DFT results

ordered BaTe0.5Se0.5 (No. 166)
functional: r2SCAN+rVV10
mean onsite force constant of the barium atoms: 63 N/m
mean onsite force constant of the tellurium atoms: 61 N/m
mean onsite force constant of the selenium atoms: 53 N/m

Ir5Sn7 (No. 107)
functional: r2SCAN
mean onsite force constant of the iridium atoms: 172 N/m
mean onsite force constant of the tin atoms: 160 N/m

MgMn2GaO6 (P1)
functional: r2SCAN+U
mean onsite force constant of the magnesium atoms: 175 N/m
mean onsite force constant of the manganese atoms: 363 N/m
mean onsite force constant of the gallium atoms: 265 N/m
mean onsite force constant of the oxygen atoms: 213 N/m

ordered CaTe0.5Se0.25S0.25 (No. 10)
functional: r2SCAN+rVV10
mean onsite force constant of the calcium atoms: 74 N/m
mean onsite force constant of the tellurium atoms: 88 N/m
mean onsite force constant of the selenium atoms: 81 N/m
mean onsite force constant of the sulfur atoms: 69 N/m

GdGaGe2O7 (No. 14)
functional: r2SCAN
mean onsite force constant of the gadolinium atoms: 206 N/m
mean onsite force constant of the gallium atoms: 319 N/m
mean onsite force constant of the germanium atoms: 583 N/m
mean onsite force constant of the oxygen atoms: 270 N/m

CrNbF6 (No. 2)
functional: r2SCAN+U
mean onsite force constant of the chromium atoms: 228 N/m
mean onsite force constant of the niobium atoms: 518 N/m
mean onsite force constant of the fluorine atoms: 126 N/m

NiRe2O8 (No. 12)
functional: r2SCAN+U+rVV10
mean onsite force constant of the nickel atoms: 194 N/m
mean onsite force constant of the rhenium atoms: 1267 N/m
mean onsite force constant of the oxygen atoms: 326 N/m

BaCaMgP2 (Cmc21)
functional: r2SCAN+rVV10
mean onsite force constant of the barium atoms: 63 N/m
mean onsite force constant of the calcium atoms: 85 N/m
mean onsite force constant of the magnesium atoms: 97 N/m
mean onsite force constant of the phosphorus atoms: 97 N/m

Ta5AuS (No. 216)
functional: r2SCAN
mean onsite force constant of the tantalum atoms: 218 N/m
mean onsite force constant of the gold atoms: 175 N/m
mean onsite force constant of the sulfur atoms: 175 N/m

NaCdSb (Pnma)
functional: r2SCAN+rVV10
mean onsite force constant of the sodium atoms: 22 N/m
mean onsite force constant of the cadmium atoms: 62 N/m
mean onsite force constant of the antimony atoms: 87 N/m

Sb2Te3 (No. 12)
functional: r2SCAN+rVV10
mean onsite force constant of the antimony atoms: 80 N/m
mean onsite force constant of the tellurium atoms: 73 N/m

LaCoGe2 (No. 63)
functional: r2SCAN
mean onsite force constant of the lanthanum atoms: 108 N/m
mean onsite force constant of the cobalt atoms: 122 N/m
mean onsite force constant of the germanium atoms: 112 N/m

Sc3AsTe3 (No. 11)
functional: r2SCAN+rVV10
mean onsite force constant of the scandium atoms: 101 N/m
mean onsite force constant of the arsenic atoms: 120 N/m
mean onsite force constant of the tellurium atoms: 94 N/m

ordered Sn2Se0.5S2.5 (No. 12)
functional: r2SCAN+rVV10
mean onsite force constant of the tin atoms: 107 N/m
mean onsite force constant of the selenium atoms: 78 N/m
mean onsite force constant of the sulfur atoms: 81 N/m

ZnIn2Se4 (No. 111)
functional: r2SCAN+rVV10
mean onsite force constant of the zinc atoms: 94 N/m
mean onsite force constant of the indium atoms: 144 N/m
mean onsite force constant of the selenium atoms: 121 N/m

Na2PdP2O7 (No. 15)
functional: r2SCAN
mean onsite force constant of the sodium atoms: 57 N/m
mean onsite force constant of the palladium atoms: 338 N/m
mean onsite force constant of the phosphorus atoms: 999 N/m
mean onsite force constant of the oxygen atoms: 363 N/m